DFT results

Calculations on the first transition state in the aqueous oxidation of the Si-H bond of SiH(SiH3)2-H (a cluster model of silicon) by H2O2 with F⁻ (3 further explicit waters, etchant at 1 mol/L, its parts already together, multistep oxidation; at this point: Si-F forms) with ωB97M-V/SMD//B3LYP-D4 yield a Wiberg bond index of the Si–H bond to the leaving group of 0.94, an IAO partial charge of the central Si of 0.37 e, a leaving H atom charge (IAO) of -0.13 e and a Wiberg bond index of the forming Si–F bond of 0.15. With ωB97M-V/SMD//B3LYP-D4, we obtain for the first intermediate in the aqueous cleavage of the Si-H bond of Si(GeH3)F2-H (a cluster model of SiGe) by F⁻ (3 further explicit waters, etchant at 1 mol/L, associative path; at this point: adduct) a Wiberg bond index of the Si–H bond to the leaving group of 0.86, an IAO partial charge of the central Si of 1.40 e and a leaving H atom charge (IAO) of -0.22 e. With ωB97M-V/SMD//B3LYP-D4, we obtain for the intermediate in the aqueous cleavage of the Si-H bond of Si(OH)-H on an edge of a ten-atom cage cut from silicon and capped with H, as on a (100) face (a cluster model of silicon) by OH⁻ (3 further explicit waters, etchant at 1 mol/L, associative path; at this point: adduct) a Wiberg bond index of the Si–H bond to the leaving group of 0.84, an IAO partial charge of the central Si of 0.99 e and a leaving H atom charge (IAO) of -0.21 e. With ωB97M-V/SMD//B3LYP-D4, we obtain for the transition state in the aqueous cleavage of the Si-H bond of Si-H at a corner of a ten-atom cage cut from silicon and capped with H, as on a (111) face (a cluster model of silicon) by HF (3 further explicit waters, etchant at 1 mol/L, direct path with no adduct; at this point: Si-F forms, Si-H breaks and 3 H transfers) a Wiberg bond index of the Si–H bond to the leaving group of 0.37, an IAO partial charge of the central Si of 0.54 e, a leaving H atom charge (IAO) of -0.27 e and a Wiberg bond index of the forming Si–F bond of 0.50. Calculations on the intermediate in the aqueous cleavage of the Si-H bond of SiH(SiH3)2-H (a cluster model of silicon) by F⁻ (1 further explicit water, etchant at 1 mol/L, associative path; at this point: adduct) with ωB97M-V/SMD//B3LYP-D4 yield a Wiberg bond index of the Si–H bond to the leaving group of 0.91, an IAO partial charge of the central Si of 0.41 e, a leaving H atom charge (IAO) of -0.16 e and a Si-F Wiberg bond order (new bond) of 0.26. Calculations on the second transition state in the aqueous cleavage of the Si-H bond of SiH(SiH3)2-H (a cluster model of silicon) by OH⁻ (1 further explicit water, etchant at 1 mol/L, associative path; at this point: Si-H breaks and H transfer) with ωB97M-V/SMD//B3LYP-D4 yield a Wiberg bond index of the Si–H bond to the leaving group of 0.11, an IAO partial charge of the central Si of 0.66 e and a leaving H atom charge (IAO) of -0.56 e. With ωB97M-V/SMD//B3LYP-D4, we obtain for the second transition state in the aqueous cleavage of the Si-H bond of Si(OSiH3)2(SiH3)-H (a cluster model of silicon's native oxide) by HF2⁻ (3 further explicit waters, etchant at 1 mol/L, associative path; at this point: Si-F forms, Si-O breaks and H transfer) a Wiberg bond index of the Si–H bond to the leaving group of 0.89, an IAO partial charge of the central Si of 1.18 e and a leaving H atom charge (IAO) of -0.17 e. With ωB97M-V/SMD//B3LYP-D4, we obtain for the second transition state in the aqueous cleavage of the Si-H bond of Si(SiH3)3-H (a cluster model of silicon) by water (helped by ethylenediamine) (3 further explicit waters, etchant at 1 mol/L, associative path; at this point: Si-H breaks and H transfer) a Wiberg bond index of the Si–H bond to the leaving group of 0.21, an IAO partial charge of the central Si of 0.42 e and a leaving H atom charge (IAO) of -0.29 e.